Calculated properties

At the r2SCAN0 level, HfSiN2O (P21) shows a calculated smallest direct gap of 5.917 eV.